Simulation summary

[r2SCAN+rVV10] ZnEt2 adsorbed on GaAs(100)-(2×2), ending in As-S pairs, molecularly adsorbed at 0.78 per nm² (remark: at best metastable, as a reacted form is lower in r2SCAN+rVV10): d_min(Zn_ads···As_surf), nonbonded = 3.12 Å, largest change in Zn–C bond distance upon adsorption = 0.015 Å